Computed values

Task: estimate the LDA result for 1T-NiTe2 (remark: doubtful: it includes the strain energy of another functional's geometry).
Answer: formation energy -0.26 eV per atom
In the lab, it shows a formation enthalpy of -21 kcal/mol (298 K).